Calculated properties

crystal; symmetry; system; functional; remark; result
Ta2Sn2S7Se; P3m1, trigonal; -1.5% strain applied along the [11-20] axis; rVV10; -; average volume per atom 22 A^3/atom
Na3Ag2AuF6; C2/m; -; AM05; -; "isotropic shear modulus μ (Hill approximation) 9.44 GPa; Young's modulus (Voigt–Reuss–Hill average) 26.19 GPa; maximum zone-centre phonon frequency ω_max of the modelled cell 500.0 cm-1; mixing energy relative to NaAgF2 and NaAuF2 in the C2/m structure -8.226 meV/atom; VRH Poisson's ratio 0.388; longitudinal sound velocity v_l (polycrystalline) 3.116 km/s"
NaSrAs; F-43m, cubic; -; DFT (LDA); -; conduction-band effective mass 0.16 m_0
PbGe; Imm2, orthorhombic; -; optB88-vdW; doubtful: it includes the strain energy of another functional's geometry; ΔE_f 0.2 eV atom⁻¹
TiMnRhGe; F-43m, cubic; +1.6% (001) biaxial strain; DFT (PBEsol); -; average volume per atom 13 A^3/atom
HfTi2; P-62m, hexagonal; -; GAM; -; ΔE_f 0.0 eV atom⁻¹
ordered WGe0.2Si0.8; P4/mmm, tetragonal; -; TM; doubtful: it includes the strain energy of another functional's geometry; ΔE_f 0.0 eV atom⁻¹
Na2SnGeCl6; R3; -1.5% uniaxial strain along [1-100]; DFT (PBEsol); -; average volume per atom 28 A^3/atom
PtZnF4; I-4, tetragonal; lattice parameters set to PdZnF4 values; hybrid DFT (HSE06); -; calculated E_g 3.9 eV
ordered Zr0.5Ti0.5S3; Pm, monoclinic; -; rVV10; -; average volume per atom 20 A^3/atom
GaAl5As6; C222, orthorhombic; -; TASK; -; calculated E_g 2.5 eV
InAl2P2As; I-4m2, tetragonal; -; GFN1-xTB (tight binding); -; average volume per atom 23 A^3/atom
ScBiSb2Se2Te4; Pm, monoclinic; +0.5% (010) biaxial strain; rVV10; -; "E_strained − E_unstrained 0.307 meV/atom; mean in-plane stress (negative in compression) 0.304 GPa"
Ti5Si; Cmmm; -; r²SCAN+SOC; -; calculated E_g 0.0 eV
MgGaAlS2Te2; P1, triclinic; -; DFT (LDA); -; conduction-band effective mass 0.21 m_0
CuAgGa2Br8; C2, monoclinic; 4.5 GPa; hybrid DFT (HSE06); -; calculated E_g 3.5 eV
In2AlPSb2; I-4m2, tetragonal; -; MACE-MPA-0 (machine-learned potential); -; lowest zone-center optical phonon frequency (negative if imaginary) 56.69 cm-1
TiMoCN; P-6, hexagonal; -; BEEF-vdW; -; average volume per atom 11 A^3/atom
In2CoNiSb2; R3m, rhombohedral; -1% (10-10) biaxial strain; DFT (PBEsol); -; lowest zone-center optical phonon frequency (negative if imaginary) 75.35 cm-1
Zr2PdSb3; P-4m2, tetragonal; +3% (001) biaxial strain; DFT (r2SCAN); -; average volume per atom 23 A^3/atom
Zr2Sn3S10; P-3m1, trigonal; -; MACE-MPA-0+D3(BJ) (machine-learned potential); -; bulk modulus 48 GPa
Ba2WO5; Pnma, orthorhombic; -; DFT (r2SCAN); without LO-TO splitting; highest Γ-point phonon frequency 842 cm-1
GaAl3AsSb3; Amm2, orthorhombic; 2 GPa; DFT (PBEsol); -; average volume per atom 27 A^3/atom
LaInSeS; Pm, monoclinic; lattice parameters set to LaAlSeS values; MACE-MPA-0 (machine-learned potential); -; lowest zone-center optical phonon frequency (negative if imaginary) 31.57 cm-1